[r2SCAN] Cu2O (Pn-3m, no. 224): clamped-ion permittivity ε∞ computed with the r2SCAN functional = 8.42 [experiment: electronic permittivity = 6.5 (cubic)]
[revTPSS] Ag2BeSiSe4 (I-42m): heat of formation = -0.29 eV atom⁻¹
[r2SCAN] MgCu2Ge (I4_1/amd, no. 141): electrical resistivity at 300 K = 11.0 uOhm cm
[HSE06] CuBO3 (Pnma, no. 62), temperature: 100: BTE-calculated κ_latt in the direction of easiest heat flow at 100 K (DFT-HSE06) = 15.87 W/m·K, average lattice thermal conductivity without isotope scattering at 100 K from the Boltzmann transport equation using HSE06 = 14.41 W/m·K, 4ph share of the total scattering rate of heat-carrying phonons at 100 K (HSE06 phonon BTE) = 24.8 %, mean free path above which phonons carry half of the heat at 100 K (Boltzmann transport, HSE06) = 176.3 nm, lattice thermal conductivity κa at 100 K (Boltzmann transport, HSE06 hybrid functional) = 11.68 W/m·K, bb component of the lattice thermal conductivity tensor at 100 K (BTE with HSE06 force constants) = 15.87 W/m·K
[r2SCAN] Sc3AgO (Pm-3m, no. 221): heat of formation = -1.44 eV atom⁻¹
[the Bethe-Salpeter equation (on r²SCAN's bands)] KSbO2 (Pbcm, no. 57), gap: G0W0: Bethe-Salpeter binding energy Eb of the first singlet exciton = 1.006 eV, energy offset ΔE of the lowest optically bright exciton from the lowest singlet state = 0.000 meV, offset above S1 of the lowest singlet exciton that is not optically dark = 0.000 meV, total oscillator strength of the lowest bright exciton = 1.62 per nm³, f_osc (first bright exciton, optimal polarization) = 4.9 per nm³, exciton singlet–triplet splitting = 342.5 meV
[r2SCAN] Y2CuP2 (P6_3/mmc, no. 194): net spin moment = 0.00 μB per atom
[Boltzmann transport at a constant relaxation time (r²SCAN's bands fitted to HSE06's, with spin-orbit coupling)] ZrTeS (P2_1/m, no. 11), temperature: 600, bands: hse06, doping: 20: thermopower at 600 K for hole doping of 10²⁰ cm⁻³ within the constant scattering time approximation = 104 μV/K, hole m*_cond at p = 10²⁰ cm⁻³ and 600 K = 0.29 m_e, p-type Nv*K* at 600 K and a carrier density of 10²⁰ cm⁻³ = 1.7, power factor S²σ at optimal hole doping at 600 K for a relaxation time of 10 fs = 10.6 μW/(cm K²), best-axis power factor S²σ at optimal hole doping at 600 K for a relaxation time of 10 fs = 22.5 μW/(cm K²), ratio of the maximum p-type power factor along the best axis to the worst-axis power factor at the same carrier concentration and 600 K = 58.3
[r²SCAN+rVV10] KNaAl2Sb8 (Pmn21): theoretical band gap = 0.50 eV
[r2SCAN] LaAlN2 (P212121): crystallographic density Dx = 5.47 g/cm^3, cohesive energy per atom = 5.78 eV atom⁻¹
[Boltzmann equation in r²SCAN+U] Cu2NiGeO4 (P2/m, no. 10), temperature: 300: mean phonon Γ/ω at 300 K (r2SCAN+U BTE) = 1.87 %, proportion of κ_lat due to intermode phonon tunnelling at 300 K (Boltzmann transport, r²SCAN+U) = 0.78 %
[r²SCAN+rVV10] (NO)(B2F7) (P2_1, no. 4), (11-1)-oriented surface (remark: perhaps lowered by a distortion): surface formation energy = 0.25 J m⁻²
[r²SCAN+rVV10] SnF3 (P6/mmm): plasma frequency for light polarized along a = 2.55 eV, b-axis plasma frequency = 2.55 eV, ωp,c = 3.24 eV, plasma frequency maximized over polarization directions = 3.24 eV
[HSE06] NaInSb4 (F222, no. 22): theoretical band gap = 1.36 eV
[r2SCAN] NaBiSe2 (R-3m): elastic shear modulus = 24 GPa, Young's modulus of elasticity = 59 GPa
[HSE06] y-Y2Si2O7: theoretical direct gap Eg^dir = 7.18 eV
[r²SCAN+U] KDy2CuO4 (P63/mmc): elastic shear modulus = 41 GPa, Young's modulus of elasticity = 109 GPa
[r2SCAN] LaNiGa2 (I4_1/amd, no. 141): elastic shear modulus = 48 GPa, Young's modulus of elasticity = 121 GPa
[r2SCAN] Ta2ZnAl5 (P4/mmm, no. 123), (112)-oriented surface: WF = 4.30 eV
[PBE0] Li6TaTe4I3 (R3, no. 146): theoretical band gap = 3.40 eV
[r²SCAN+rVV10] Bi2OF4 (P-1, no. 2): heat of formation = -2.36 eV atom⁻¹
[strained cells' stresses (r²SCAN+rVV10)] PbSn2GeTe4 (Cm, no. 8), temperature: 600, carriers: electrons, doping: 19: AMSET input longitudinal modulus = 64 GPa
[r²SCAN+rVV10 with the gap of HSE06, with independent particles] Al2Mo3N6 (P6_3/mcm, no. 193): maximum refractive index over all polarization directions at a wavelength of 1550 nm = 3.70
[r²SCAN+rVV10] InGeSe3 (R-3): cell volume per atom = 25.5 Å^3/atom
[PBEsol] Ca3AlO (Pm-3m, no. 221), (211)-oriented surface: surface formation energy = 0.93 J m⁻²
[r2SCAN] FeSi3 (P2_1/m, no. 11), (100)-oriented surface, NSP calculation: WF = 4.81 eV
[anisotropic Eliashberg theory in r²SCAN] TiPt6Sn (P4/mmm): superconducting transition temperature from anisotropic Eliashberg theory with the r2SCAN functional = 0.0 K
[r2SCAN] TaMoAs2 (P-6m2, no. 187): cell volume per atom = 16.7 Å^3/atom
[r²SCAN+D4] Y5N3F4 (R-3m, no. 166): net spin moment = 0.00 μB per atom
[a learned potential, harmonic, on a structure that the potential relaxed and DFT didn't] B4CN2 (R-3m, no. 166): lowest zone-center optical phonon frequency (MLIP, imaginary shown as negative) = 177 1/cm, highest Γ-point phonon frequency without LO-TO splitting (machine-learning potential) = 1314 1/cm, MLIP-predicted frequency of the softest cell-doubling mode (negative for an unstable mode) = -431 1/cm, imaginary soft-mode frequency from an ML potential (most negative value, 0 if none) = -469 1/cm, maximum phonon frequency (machine-learning potential) = 1314 1/cm
[the bands' velocities (r²SCAN, with PBEsol's spin-orbit correction)] Pd2Au3 (Cmcm, no. 63), spin-orbit: if heavy: bare plasma frequency from the r2SCAN functional, after any correction for spin-orbit effects = 5.34 eV
[r2SCAN] schafarzikite-type ZnSb2O4, (110)-oriented surface: surface formation energy = 0.26 J m⁻²